crystal; case; functional; remark; result
gas-phase reaction CoCl2 → CoCl + Cl; -; ωB97M-V//PBE0-D3(BJ); -; "enthalpy of bond dissociation at 298 K 410.1 kJ/mol; reaction Gibbs energy, Δ_rG, at T = 298 K and p = 1 bar 374 kJ/mol; reaction Gibbs energy, Δ_rG, at T = 500 K and p = 1 bar 348 kJ/mol; reaction Gibbs energy, Δ_rG, at T = 700 K and p = 1 bar 322 kJ/mol"
gas-phase reaction CoEt(CO)4 → Co(CO)4 + Et; -; r²SCAN-D4//PBE0-D3(BJ); -; enthalpy of bond dissociation at 298 K 154.2 kJ/mol
gas-phase reaction Si(GeH3)F3 → SiF3 + GeH3; -; r²SCAN-D4//PBE0-D3(BJ); -; enthalpy of bond dissociation at 298 K 310.3 kJ/mol
gas-phase reaction Mg(dmamp)2 → Mg(dmamp) + dmamp; dmamp: 1-dimethylamino-2-methyl-2-propoxo; r²SCAN-D4//PBE0-D3(BJ); not checked against measurements; enthalpy of bond dissociation at 298 K 443.5 kJ/mol
gas-phase reaction InCl2(OH) → InCl2 + OH; -; ωB97M-V//PBE0-D3(BJ); not checked against measurements; "enthalpy of bond dissociation at 298 K 342.8 kJ/mol; reaction Gibbs energy, Δ_rG, at T = 298 K and p = 1 bar 299 kJ/mol; reaction Gibbs energy, Δ_rG, at T = 500 K and p = 1 bar 269 kJ/mol; reaction Gibbs energy, Δ_rG, at T = 700 K and p = 1 bar 239 kJ/mol"
gas-phase reaction InMeCl2 → InCl2 + Me; -; CCSD(T)//PBE0-D3(BJ); not checked against measurements; enthalpy of bond dissociation at 298 K 263.1 kJ/mol
the gas-phase reaction Ru(PF3)4 → Ru(PF3)3 + PF3; -; r²SCAN-D4//PBE0-D3(BJ); "this method missed its lab check; a ground state's spin is unsure"; enthalpy of bond dissociation at 298 K 188.2 kJ/mol
gas-phase reaction ScCp2(SiH3) → ScCp2 + SiH3; -; r²SCAN-D4//PBE0-D3(BJ); not checked against measurements; enthalpy of bond dissociation at 298 K 230.0 kJ/mol
gas-phase reaction Ni(CO)3(CNMe) → Ni(CO)2(CNMe) + CO; CNMe: methyl isocyanide; ωB97M-V//PBE0-D3(BJ); "this method missed its lab check; unsure, as CCSD(T) disagrees"; "enthalpy of bond dissociation at 298 K 94.5 kJ/mol; reaction Gibbs energy, Δ_rG, at T = 298 K and p = 1 bar 47 kJ/mol; reaction Gibbs energy, Δ_rG, at T = 500 K and p = 1 bar 14 kJ/mol; reaction Gibbs energy, Δ_rG, at T = 700 K and p = 1 bar -19 kJ/mol"
the gas-phase reaction VF → V + F; -; r²SCAN-D4//PBE0-D3(BJ); a ground state's spin is unsure; enthalpy of bond dissociation at 298 K 604.3 kJ/mol
gas-phase reaction Si(CF3)(OMe)3 → Si(CF3)(OMe)2 + OMe; -; CCSD(T)//PBE0-D3(BJ); not checked against measurements; enthalpy of bond dissociation at 298 K 523.0 kJ/mol
gas-phase reaction GeMe2(NMe2)2 → GeMe(NMe2)2 + Me; -; ωB97M(2)//PBE0-D3(BJ); -; enthalpy of bond dissociation at 298 K 330.2 kJ/mol